Compound, Symmetry, Method, Remark, "Calculated gap between occupied and unoccupied bands at the sampled k-points (may overestimate the band gap, reported as 0 below 0.1 eV) [eV]"
EuSn2Si2, P42mc, PBE+U, -, 0.00
Zn9GdLi2, C2/m, PBE+U, -, 0.00
Mn4EuB4, P4_2/n, PBE+U, -, 0.00
Cu3V4LaO12, C2/m, r²SCAN, -, 0.00
NiPb2AsO6, I4/mmm, r²SCAN, -, 0.00
Ga2Co2Tl2O9, Pbam, r²SCAN, -, 0.00
Ga6Mn2Gd3Lu, C2/m, PBE+U, -, 0.00
ZrCoCsF7, Cmcm, PBE+U, -, 3.19
Zn2V4O9, P1, r²SCAN, -, 0.13
CsMn4O5F, P-4m2, PBE+U, -, 0.00
Ga2Co9Sm3Si4, Cmmm, GGA-PBE, 4f levels left out, 0.00
Ni9Co3O16, P-4m2, PBE+U, -, 0.00